Computed values

With r2SCAN+rVV10, we obtain for a neutral P atom on Si's site in H-passivated Si(111) (1.15 nm² slab cell) (remark: this method missed its lab check) a segregation energy from the eighth atomic layer to the top atomic layer (negative if favourable) of 0.17 eV, a segregation energy from the eighth atomic layer to the second atomic layer (negative if favourable) of -0.02 eV, a segregation energy from the eighth atomic layer to the third atomic layer (negative if favourable) of 0.02 eV, a segregation energy from the eighth atomic layer to the fourth atomic layer (negative if favourable) of 0.01 eV and a segregation energy from the eighth atomic layer to the top atomic layer, with that site's H gone to the gas as ½ H2 (negative if favourable) of -0.52 eV.
With RPBE//r2SCAN+rVV10, we obtain for a neutral C atom on As's site in bare GaAs (001) slab with a c(4×4)β surface reconstruction (1.28 nm² slab cell) (remark: r2SCAN+rVV10 missed its lab check; may include the trapping of the dopant's carrier) a segregation energy from the eighth atomic layer to the top atomic layer (negative if favourable) of 0.36 eV, a segregation energy from the eighth atomic layer to the second atomic layer (a fourfold site next to two anions) (negative if favourable) of 0.06 eV, a segregation energy from the eighth atomic layer to the second atomic layer (a threefold site next to one anion) (negative if favourable) of 0.15 eV, a segregation energy from the eighth atomic layer to the fourth atomic layer (negative if favourable) of -0.34 eV and a segregation energy from the eighth atomic layer to the sixth atomic layer (negative if favourable) of 0.07 eV.
Calculations on a neutral C atom on Si's site in H-passivated Si(111) (1.15 nm² slab cell) with HSE06-D3(BJ)//r2SCAN+rVV10 (remark: r2SCAN+rVV10 missed its lab check) yield a segregation energy from the eighth atomic layer to the top atomic layer (negative if favourable) of -0.96 eV, a segregation energy from the eighth atomic layer to the second atomic layer (negative if favourable) of -0.69 eV, a segregation energy from the eighth atomic layer to the third atomic layer (negative if favourable) of -0.28 eV and a segregation energy from the eighth atomic layer to the fourth atomic layer (negative if favourable) of -0.08 eV.
With HSE06-D3(BJ)//r2SCAN+rVV10, we obtain for a neutral As atom on Ge's site in H-passivated Ge(111) (1.25 nm² slab cell) (remark: r2SCAN+rVV10 missed its lab check) a segregation energy from the eighth atomic layer to the top atomic layer (negative if favourable) of 0.11 eV, a segregation energy from the eighth atomic layer to the second atomic layer (negative if favourable) of 0.06 eV, a segregation energy from the eighth atomic layer to the third atomic layer (negative if favourable) of 0.04 eV, a segregation energy from the eighth atomic layer to the fourth atomic layer (negative if favourable) of 0.03 eV and a segregation energy from the eighth atomic layer to the top atomic layer, with that site's H gone to the gas as ½ H2 (negative if favourable) of -1.08 eV.
Calculations on a neutral Sb atom on As's site in bare GaAs (001) face with the α variant of the centered 4×4 reconstruction (1.28 nm² slab cell) with rev-vdW-DF2//r2SCAN+rVV10 (remark: r2SCAN+rVV10 missed its lab check) yield a segregation energy from the eighth atomic layer to the top atomic layer (negative if favourable) of -0.67 eV, a segregation energy from the eighth atomic layer to the second atomic layer (a fourfold site) (negative if favourable) of -0.13 eV, a segregation energy from the eighth atomic layer to the second atomic layer (a fourfold site next to two anions) (negative if favourable) of -0.39 eV, a segregation energy from the eighth atomic layer to the second atomic layer (a threefold site) (negative if favourable) of -0.35 eV, a segregation energy from the eighth atomic layer to the second atomic layer (a threefold site next to one anion) (negative if favourable) of -0.47 eV and a segregation energy from the eighth atomic layer to the fourth atomic layer (negative if favourable) of -0.10 eV.
Calculations on a neutral Sn atom on Ge's site in H-passivated Ge(111) (1.25 nm² slab cell) with r2SCAN+rVV10 (remark: this method missed its lab check) yield a segregation energy from the eighth atomic layer to the top atomic layer (negative if favourable) of 0.08 eV, a segregation energy from the eighth atomic layer to the second atomic layer (negative if favourable) of -0.03 eV, a segregation energy from the eighth atomic layer to the third atomic layer (negative if favourable) of -0.04 eV and a segregation energy from the eighth atomic layer to the fourth atomic layer (negative if favourable) of -0.01 eV.
With rev-vdW-DF2//r2SCAN+rVV10, we obtain for a neutral P atom on Ge's site in H-covered Ge(111) (1.25 nm² cell) (remark: r2SCAN+rVV10 missed its lab check) a segregation energy from the eighth atomic layer to the top atomic layer (negative if favourable) of -0.08 eV, a segregation energy from the eighth atomic layer to the second atomic layer (negative if favourable) of 0.04 eV, a segregation energy from the eighth atomic layer to the third atomic layer (negative if favourable) of 0.07 eV, a segregation energy from the eighth atomic layer to the fourth atomic layer (negative if favourable) of 0.06 eV and a segregation energy from the eighth atomic layer to the top atomic layer, with that site's H gone to the gas as ½ H2 (negative if favourable) of -0.79 eV.